Calculated properties

At the r²SCAN level, Li2AgSbS4 in I-42m (on the lattice of Li2AgAsS4) (remark: without LO-TO splitting) shows a highest-frequency Γ mode without LO–TO splitting of 445 1/cm.
At the r²SCAN level, MgZn6S7 in R3m shows a cell volume per atom of 20 Å³ per atom.